Computed values

| Compound | System | Method | Remark | Result |
|---|---|---|---|---|
| reaction of MoOF4 with N2H4 to form MoO(NH2NH)F3 and HF in the gas phase | - | transition-state theory with Eckart tunneling on PW6B95-D3(BJ)//ωB97X-D3(BJ) | the same calculation in ωB97M-V missed its lab check on rates | log10 of the rate constant in cm³ molecule⁻¹ s⁻¹ (100 °C, high-pressure limit) -14.3; log10 of the rate constant in cm³ molecule⁻¹ s⁻¹ (200 °C, high-pressure limit) -14.4; log10 of the rate constant in cm³ molecule⁻¹ s⁻¹ (300 °C, high-pressure limit) -14.4; log10 of the rate constant in cm³ molecule⁻¹ s⁻¹ (400 °C, high-pressure limit) -14.4 |
| exchange reaction SiCl(CH3)3(g) + Si2H6(g) → SiH(CH3)3(g) + SiH3SiH2Cl(g) | - | transition-state theory with Eckart tunneling on PBE0-D3(BJ)//ωB97X-D3(BJ) | not checked against measurements | log10 of the rate constant in cm³ molecule⁻¹ s⁻¹ (100 °C, high-pressure limit) -38.9; log10 of the rate constant in cm³ molecule⁻¹ s⁻¹ (200 °C, high-pressure limit) -33.7; log10 of the rate constant in cm³ molecule⁻¹ s⁻¹ (300 °C, high-pressure limit) -30.2; log10 of the rate constant in cm³ molecule⁻¹ s⁻¹ (400 °C, high-pressure limit) -27.8 |
| reaction of RhCl3 with HCOOH to form Rh(HCOO)Cl2 and HCl in the gas phase | - | transition-state theory with Eckart tunneling on PW6B95-D3(BJ)//ωB97X-D3(BJ) | the same calculation in ωB97M-V missed its lab check on rates; a ground state's spin is unsure; needs a change of spin, so may be far slower; overstated, as the saddle lies below the reactants | log10 of the rate constant in cm³ molecule⁻¹ s⁻¹ (100 °C, singlet path, high-pressure limit) -13.4; log10 of the rate constant in cm³ molecule⁻¹ s⁻¹ (200 °C, singlet path, high-pressure limit) -13.6; log10 of the rate constant in cm³ molecule⁻¹ s⁻¹ (300 °C, singlet path, high-pressure limit) -13.8; log10 of the rate constant in cm³ molecule⁻¹ s⁻¹ (400 °C, singlet path, high-pressure limit) -13.8 |
| gas-phase protolysis WH2Cp2 + HCl → WH2CpCl + CpH | - | transition-state theory with Eckart tunneling on PW6B95-D3(BJ)//ωB97X-D3(BJ) | the same calculation in ωB97M-V missed its lab check on rates; a far lower saddle may exist | log10 of the rate constant in cm³ molecule⁻¹ s⁻¹ (100 °C, high-pressure limit) -27.8; log10 of the rate constant in cm³ molecule⁻¹ s⁻¹ (200 °C, high-pressure limit) -24.7; log10 of the rate constant in cm³ molecule⁻¹ s⁻¹ (300 °C, high-pressure limit) -22.7; log10 of the rate constant in cm³ molecule⁻¹ s⁻¹ (400 °C, high-pressure limit) -21.2 |
| gas-phase reaction SiCl(CH3)3 + Si(OCH3)(OSiH3)3 → Si(CH3)3(OSi(OSiH3)3) + CH3Cl | second reactant: a molecular model of a methoxy group; surface modeled: silica | transition-state theory with Eckart tunneling on PBE0-D3(BJ)//ωB97X-D3(BJ) | not checked against measurements; one step's saddle wasn't found in DFT | log10 of the rate constant in cm³ molecule⁻¹ s⁻¹ (100 °C, high-pressure limit) -49.6; log10 of the rate constant in cm³ molecule⁻¹ s⁻¹ (200 °C, high-pressure limit) -42.6; log10 of the rate constant in cm³ molecule⁻¹ s⁻¹ (300 °C, high-pressure limit) -37.9; log10 of the rate constant in cm³ molecule⁻¹ s⁻¹ (400 °C, high-pressure limit) -34.6 |
| oxo-transfer reaction PtCl2(CO) + N2O → PtOCl2(CO) + N2 in the gas phase | - | transition-state theory with Eckart tunneling on ωB97M-V//ωB97X-D3(BJ) | this method missed its lab check on rates; needs a change of spin, so may be far slower; strong spin-orbit coupling is left out | log10 of the rate constant in cm³ molecule⁻¹ s⁻¹ (100 °C, singlet path, high-pressure limit) -28.1; log10 of the rate constant in cm³ molecule⁻¹ s⁻¹ (200 °C, singlet path, high-pressure limit) -24.8; log10 of the rate constant in cm³ molecule⁻¹ s⁻¹ (300 °C, singlet path, high-pressure limit) -22.7; log10 of the rate constant in cm³ molecule⁻¹ s⁻¹ (400 °C, singlet path, high-pressure limit) -21.1 |
| the gas-phase abstraction RhCl(CO)2 + H → Rh(CO)2 + HCl | - | transition-state theory with Eckart tunneling on ωB97M-V//ωB97X-D3(BJ) | not checked against measurements; in ωB97M-V at 300 °C it's limited by collisions, so only an upper bound; part of the path wasn't followed, so the barrier may be higher; overstated, as the saddle lies below the reactants | log10 of the rate constant in cm³ molecule⁻¹ s⁻¹ (100 °C, high-pressure limit) -8.7; log10 of the rate constant in cm³ molecule⁻¹ s⁻¹ (200 °C, high-pressure limit) -8.6; log10 of the rate constant in cm³ molecule⁻¹ s⁻¹ (300 °C, high-pressure limit) -8.6; log10 of the rate constant in cm³ molecule⁻¹ s⁻¹ (400 °C, high-pressure limit) -8.5 |
| exchange reaction HfF4(g) + Si2H6(g) → HfHF3(g) + SiH3SiH2F(g) | - | transition-state theory with Eckart tunneling on PW6B95-D3(BJ)//ωB97X-D3(BJ) | not checked against measurements | log10 of the rate constant in cm³ molecule⁻¹ s⁻¹ (100 °C, high-pressure limit) -25.9; log10 of the rate constant in cm³ molecule⁻¹ s⁻¹ (200 °C, high-pressure limit) -23.4; log10 of the rate constant in cm³ molecule⁻¹ s⁻¹ (300 °C, high-pressure limit) -21.8; log10 of the rate constant in cm³ molecule⁻¹ s⁻¹ (400 °C, high-pressure limit) -20.6 |
| homogeneous gas reaction MoO2Br2 + H2O → MoO(OH)2Br2 (addition route) | - | transition-state theory with Eckart tunneling on CCSD(T)//ωB97X-D3(BJ) | not checked against measurements; may be far slower at low pressure; its basis overbinds saddles with such heavy atoms, so the barrier is probably too low | log10 of the rate constant in cm³ molecule⁻¹ s⁻¹ (100 °C, high-pressure limit) -25.6; log10 of the rate constant in cm³ molecule⁻¹ s⁻¹ (200 °C, high-pressure limit) -23.2; log10 of the rate constant in cm³ molecule⁻¹ s⁻¹ (300 °C, high-pressure limit) -21.5; log10 of the rate constant in cm³ molecule⁻¹ s⁻¹ (400 °C, high-pressure limit) -20.3 |
| reaction of SiHCl3 with HN(CH3)2 to form SiCl3N(CH3)2 and H2 in the gas phase | - | transition-state theory with Eckart tunneling on CCSD(T)//ωB97X-D3(BJ) | the same calculation in ωB97M-V missed its lab check on rates | log10 of the rate constant in cm³ molecule⁻¹ s⁻¹ (100 °C, high-pressure limit) -32.2; log10 of the rate constant in cm³ molecule⁻¹ s⁻¹ (200 °C, high-pressure limit) -28.7; log10 of the rate constant in cm³ molecule⁻¹ s⁻¹ (300 °C, high-pressure limit) -26.3; log10 of the rate constant in cm³ molecule⁻¹ s⁻¹ (400 °C, high-pressure limit) -24.6 |
| exchange reaction SiH(CH3)3(g) + Si2H6(g) → SiH2(CH3)2(g) + CH3SiH2SiH3(g) | - | transition-state theory with Eckart tunneling on PBE0-D3(BJ)//ωB97X-D3(BJ) | not checked against measurements | log10 of the rate constant in cm³ molecule⁻¹ s⁻¹ (100 °C, high-pressure limit) -53.3; log10 of the rate constant in cm³ molecule⁻¹ s⁻¹ (200 °C, high-pressure limit) -45.2; log10 of the rate constant in cm³ molecule⁻¹ s⁻¹ (300 °C, high-pressure limit) -39.9; log10 of the rate constant in cm³ molecule⁻¹ s⁻¹ (400 °C, high-pressure limit) -36.1 |
| gas-phase reaction Hf(N(CH3)2)3Cp + cyclo[NHSiH2NHSiH2] → Hf(cyclo[NSiH2NHSiH2])(N(CH3)2)2Cp + HN(CH3)2 | second reactant: a molecular model of a silazane ring of two Si; surface modeled: silicon nitride | transition-state theory with Eckart tunneling on r2SCAN-D4//ωB97X-D3(BJ) | not checked against measurements; a structure keeps a stray imaginary mode | log10 of the rate constant in cm³ molecule⁻¹ s⁻¹ (100 °C, high-pressure limit) -17.7; log10 of the rate constant in cm³ molecule⁻¹ s⁻¹ (200 °C, high-pressure limit) -17.5; log10 of the rate constant in cm³ molecule⁻¹ s⁻¹ (300 °C, high-pressure limit) -17.3; log10 of the rate constant in cm³ molecule⁻¹ s⁻¹ (400 °C, high-pressure limit) -17.1 |
| the gas-phase silylation Mo((CH3)3CN)2(N(CH3)2)2 + SiH4 → Mo((CH3)3CN)2(N(CH3)2)(SiH3) + HN(CH3)2 | - | transition-state theory with Eckart tunneling on r2SCAN-D4//ωB97X-D3(BJ) | not checked against measurements | log10 of the rate constant in cm³ molecule⁻¹ s⁻¹ (100 °C, high-pressure limit) -31.3; log10 of the rate constant in cm³ molecule⁻¹ s⁻¹ (200 °C, high-pressure limit) -27.6; log10 of the rate constant in cm³ molecule⁻¹ s⁻¹ (300 °C, high-pressure limit) -25.1; log10 of the rate constant in cm³ molecule⁻¹ s⁻¹ (400 °C, high-pressure limit) -23.4 |
| gas-phase reaction RuO4 + SiH3OH → RuO3(OSiH3)(OH) | second reactant: a molecular model of a lone silanol, in its smallest model; surface modeled: silica | transition-state theory with Eckart tunneling on r2SCAN-D4//ωB97X-D3(BJ) | not checked against measurements | log10 of the rate constant in cm³ molecule⁻¹ s⁻¹ (100 °C, high-pressure limit) -27.4; log10 of the rate constant in cm³ molecule⁻¹ s⁻¹ (200 °C, high-pressure limit) -24.6; log10 of the rate constant in cm³ molecule⁻¹ s⁻¹ (300 °C, high-pressure limit) -22.7; log10 of the rate constant in cm³ molecule⁻¹ s⁻¹ (400 °C, high-pressure limit) -21.4 |
| reaction of WOCl4 with H2O2 to form WO(OOH)Cl3 and HCl in the gas phase | - | transition-state theory with Eckart tunneling on CCSD(T)//ωB97X-D3(BJ) | the same calculation in ωB97M-V missed its lab check on rates; its basis overbinds saddles with such heavy atoms, so the barrier is probably too low | log10 of the rate constant in cm³ molecule⁻¹ s⁻¹ (100 °C, high-pressure limit) -17.3; log10 of the rate constant in cm³ molecule⁻¹ s⁻¹ (200 °C, high-pressure limit) -16.7; log10 of the rate constant in cm³ molecule⁻¹ s⁻¹ (300 °C, high-pressure limit) -16.2; log10 of the rate constant in cm³ molecule⁻¹ s⁻¹ (400 °C, high-pressure limit) -15.8 |
| reaction of MoF5 with HI to form MoF4I and HF in the gas phase | - | transition-state theory with Eckart tunneling on PW6B95-D3(BJ)//ωB97X-D3(BJ) | the same calculation in ωB97M-V missed its lab check on rates | log10 of the rate constant in cm³ molecule⁻¹ s⁻¹ (100 °C, high-pressure limit) -15.8; log10 of the rate constant in cm³ molecule⁻¹ s⁻¹ (200 °C, high-pressure limit) -15.3; log10 of the rate constant in cm³ molecule⁻¹ s⁻¹ (300 °C, high-pressure limit) -14.9; log10 of the rate constant in cm³ molecule⁻¹ s⁻¹ (400 °C, high-pressure limit) -14.7 |
| the gas-phase abstraction TiI4 + H → TiI3 + HI | - | transition-state theory with Eckart tunneling on CCSD(T)//ωB97X-D3(BJ) | not checked against measurements; its basis overbinds saddles with such heavy atoms, so the barrier is probably too low | log10 of the rate constant in cm³ molecule⁻¹ s⁻¹ (100 °C, high-pressure limit) -10.5; log10 of the rate constant in cm³ molecule⁻¹ s⁻¹ (200 °C, high-pressure limit) -10.3; log10 of the rate constant in cm³ molecule⁻¹ s⁻¹ (300 °C, high-pressure limit) -10.2; log10 of the rate constant in cm³ molecule⁻¹ s⁻¹ (400 °C, high-pressure limit) -10.1 |
| gas-phase abstraction Cu(iPr-amd) + H → Cu(CH3CH(CH3)NC(CH3)NC(CH3)CH3) + H2 | iPr-amd: N,N'-diisopropylacetamidinate | transition-state theory with Eckart tunneling on ωB97M-V//ωB97X-D3(BJ) | not checked against measurements; in ωB97M-V at 300 °C it's limited by collisions, so only an upper bound; overstated, as the saddle lies below the reactants | log10 of the rate constant in cm³ molecule⁻¹ s⁻¹ (100 °C, high-pressure limit) -8.7; log10 of the rate constant in cm³ molecule⁻¹ s⁻¹ (200 °C, high-pressure limit) -8.6; log10 of the rate constant in cm³ molecule⁻¹ s⁻¹ (300 °C, high-pressure limit) -8.6; log10 of the rate constant in cm³ molecule⁻¹ s⁻¹ (400 °C, high-pressure limit) -8.5 |
| gas-phase protolysis Ir(acac)(cod) + HCl → Ir(cod)Cl + Hacac | Hacac: acetylacetone (enol), acac: acetylacetonate, cod: 1,5-cyclooctadiene | transition-state theory with Eckart tunneling on ωB97M-V//ωB97X-D3(BJ) | this method missed its lab check on rates | log10 of the rate constant in cm³ molecule⁻¹ s⁻¹ (100 °C, high-pressure limit) -18.4; log10 of the rate constant in cm³ molecule⁻¹ s⁻¹ (200 °C, high-pressure limit) -17.3; log10 of the rate constant in cm³ molecule⁻¹ s⁻¹ (300 °C, high-pressure limit) -16.5; log10 of the rate constant in cm³ molecule⁻¹ s⁻¹ (400 °C, high-pressure limit) -16.0 |
| gas-phase reaction MoOF4 + Si(NH2)4 → MoO(NH2)F3 + SiF(NH2)3 | second reactant: a molecular model of an amino group; surface modeled: silicon nitride | transition-state theory with Eckart tunneling on PW6B95-D3(BJ)//ωB97X-D3(BJ) | not checked against measurements; overstated, as the saddle lies below the reactants | log10 of the rate constant in cm³ molecule⁻¹ s⁻¹ (100 °C, high-pressure limit) -13.6; log10 of the rate constant in cm³ molecule⁻¹ s⁻¹ (200 °C, high-pressure limit) -13.8; log10 of the rate constant in cm³ molecule⁻¹ s⁻¹ (300 °C, high-pressure limit) -14.0; log10 of the rate constant in cm³ molecule⁻¹ s⁻¹ (400 °C, high-pressure limit) -14.1 |
| gas-phase reaction Hf(CH3O)3Cp + Si(NH2)4 → Hf(NHSi(NH2)3)(CH3O)3 + CpH | second reactant: a molecular model of an amino group; surface modeled: silicon nitride | transition-state theory with Eckart tunneling on PW6B95-D3(BJ)//ωB97X-D3(BJ) | not checked against measurements; another of the model's groups binds in the highest saddle, which may lie too low | log10 of the rate constant in cm³ molecule⁻¹ s⁻¹ (100 °C, high-pressure limit) -24.1; log10 of the rate constant in cm³ molecule⁻¹ s⁻¹ (200 °C, high-pressure limit) -22.5; log10 of the rate constant in cm³ molecule⁻¹ s⁻¹ (300 °C, high-pressure limit) -21.4; log10 of the rate constant in cm³ molecule⁻¹ s⁻¹ (400 °C, high-pressure limit) -20.5 |
| gas-phase ligand exchange Ir(acac)(CO)2 + Al(CH3)2Cl → IrCl(CO)2 + Al(acac)(CH3)2 | acac: acetylacetonate | transition-state theory with Eckart tunneling on PW6B95-D3(BJ)//ωB97X-D3(BJ) | not checked against measurements; overstated, as the saddle lies below the reactants | log10 of the rate constant in cm³ molecule⁻¹ s⁻¹ (100 °C, high-pressure limit) -10.2; log10 of the rate constant in cm³ molecule⁻¹ s⁻¹ (200 °C, high-pressure limit) -11.3; log10 of the rate constant in cm³ molecule⁻¹ s⁻¹ (300 °C, high-pressure limit) -12.0; log10 of the rate constant in cm³ molecule⁻¹ s⁻¹ (400 °C, high-pressure limit) -12.5 |
| gas-phase reaction HfCp2Cl2 + cyclo[OSiH2OSiH2] → Hf(OSiH2OSiH2Cl)Cp2Cl | second reactant: a molecular model of a siloxane ring of two Si; surface modeled: silica | transition-state theory with Eckart tunneling on r2SCAN-D4//ωB97X-D3(BJ) | not checked against measurements; overstated, as the saddle lies below the reactants | log10 of the rate constant in cm³ molecule⁻¹ s⁻¹ (100 °C, high-pressure limit) -13.7; log10 of the rate constant in cm³ molecule⁻¹ s⁻¹ (200 °C, high-pressure limit) -14.1; log10 of the rate constant in cm³ molecule⁻¹ s⁻¹ (300 °C, high-pressure limit) -14.4; log10 of the rate constant in cm³ molecule⁻¹ s⁻¹ (400 °C, high-pressure limit) -14.5 |
| reaction of GeH4 with SiH4 to form GeH3SiH3 and H2 in the gas phase | - | transition-state theory with Eckart tunneling on CCSD(T)//ωB97X-D3(BJ) | not checked against measurements; its basis overbinds saddles with such heavy atoms, so the barrier is probably too low | log10 of the rate constant in cm³ molecule⁻¹ s⁻¹ (100 °C, high-pressure limit) -52.4; log10 of the rate constant in cm³ molecule⁻¹ s⁻¹ (200 °C, high-pressure limit) -44.0; log10 of the rate constant in cm³ molecule⁻¹ s⁻¹ (300 °C, high-pressure limit) -38.3; log10 of the rate constant in cm³ molecule⁻¹ s⁻¹ (400 °C, high-pressure limit) -34.2 |